{"compound": "bare α-Al2O3(0001)", "system": "reaction Zr(NEtMe)4 → Zr(NEtMe)3* + NEtMe* (dissociative adsorption), 1.37 nm² supercell", "method": "r2SCAN+rVV10", "length of the new Zr-O bond in the product [Å]": 2.36, "length of the new N-Al bond in the product [Å]": 1.83}